First-principles data

[HSE06 ΔSCF] SiO2 on the polar faces of 4H-SiC (model 3), O atom (bonded to 2 Si at 1.61 to 1.66 Å with an angle of 145°; 3.6 Å from the defect's centre; 1.6 Å into the amorphous SiO2 from the interface at the C face (000-1) of 4H-SiC) at interstitial C (charge 0; 0.4 Å into the amorphous SiO2 from the interface at the C face (000-1) of 4H-SiC) in a stack (remark: atoms' shifts narrowly missed their lab check; one small model of the interface; a lower structure may be missing): O 1s binding energy shift relative to the average inside the defect-free amorphous SiO2 = -1.26 eV
[PBEsol ΔSCF on r2SCAN+rVV10 geometries] pristine CoSi2(111) terminated by a complete Si–Co–Si triple layer, O atom (bonded to C and Al, and to Si of the surface) of intact adsorbed AlMe2(OiPr), θ = 0.91 nm⁻² (remark: not checked against measurements; at best metastable, as a reacted form is lower): core-level O 1s binding-energy shift (relative to O bonded to C and Al in gaseous AlMe2(OiPr), after adding the adsorbate-free surface's work function) = 0.42 eV
[PBEsol ΔSCF on HSE06+D3(BJ) geometries] non-crystalline HfO2 on top of a single MoS2 monolayer, O atom (bonded to 2 Hf at 1.89 to 2.07 Å with an angle of 144°; 0.0 Å from the defect's centre; 2.0 Å into the amorphous HfO2 from the interface) at an O dangling bond (backed by one Hf) (charge -1; 2.0 Å into the amorphous HfO2 from the interface) in a stack (remark: atoms' shifts narrowly missed their lab check; one small model of the interface): O 1s binding energy shift relative to the average inside the defect-free amorphous HfO2 = -1.34 eV, initial-state term of the O 1s XPS chemical shift, measured from the mean peak position within the amorphous HfO2 layer of the model without the defect = -1.24 eV, O 1s final-state shift, referenced to the mean peak position in the interior of the pristine amorphous HfO2 = -0.10 eV
[r2SCAN ΔSCF] amorphous In-Ga-Zn-O (In:Ga:Zn = 1:3:2), O atom (neighbours Ga at 1.86 Å (which has 4 O), Ga at 1.88 Å (4 O), Ga at 2.20 Å (4 O); 2.91 Å from the defect) at an O vacancy holding one H (charge +1; as H on metal; the missing O was bonded to 1 In, 1 Ga and 1 Zn; nearest metals Zn at 1.7 Å, Ga at 2.0 Å, In at 2.6 Å, Ga at 3.1 Å and Ga at 3.2 Å) (remark: not checked against measurements; a learned potential made the glass; without the cell's charged background, about 0.2 eV higher per unit of positive charge): oxygen 1s core-level binding energy minus its mean value in the film without defects = 0.18 eV